| Crystal | Space group | Case | Functional | Remark | Result |
|---|---|---|---|---|---|
| rhombohedral In2AsSb | #160 | (11-20) facet, film 11.2 angstroms in thickness | PBE+D3(BJ) | doubtful: it includes the strain energy of another functional's geometry | surface energy 0.5 J/m^2 |
| CsAlSO | Imma | - | MACE-MPA-0 (machine-learned potential) | - | Debye temperature from elastic wave velocities 308.9 K |
| cubic Ti2LiS4 | #227 | - | GGA-PBE | doubtful | DOS within ~0.4 eV of E_F 0.508 states/eV per atom; DOS spin polarization near E_F 8.89 %; maximum atom-resolved spin moment 0.070 Bohr magnetons |
| rhombohedral Al2GaScO6 | #146 | neutral Sc vacancy, 40-atom host supercell | GGA-PBEsol | - | cell spin magnetic moment 3 Bohr magnetons; maximum atom-resolved spin moment 0.431 Bohr magnetons |
| tetragonal indium bismuthide | #129 | (100) facet, film 12.2 angstroms in thickness | GGA-PBE | doubtful | DOS within ~0.2 eV of E_F 0.503 states/eV per atom |
| tetragonal GaThSi | #119 | (100) facet, film 6.2 angstroms in thickness | GGA-PBEsol | - | surface energy 1.4 J/m^2 |
| W2MoSi6 | Immm | Ge substituting for Si (next to 2 Mo, 5 Si and 3 W), 5.56% Ge | GGA-PBE | - | unit-cell edge length a 3.233 angstrom; lattice constant b 7.890 angstrom; length of lattice vector c 9.699 angstrom; average distance from the dopant site to its 10 nearest neighbors 2.660 angstrom; atomic volume change ΔΩ/Ω_0 0.696 % |
| monoclinic As2PN5 | #8 | - | GGA-PBEsol | - | v_L (polycrystal) 6.570 km s⁻¹; speed of sound (shear waves, polycrystal) 4.042 km s⁻¹; Debye temperature from elastic wave velocities 604.6 K |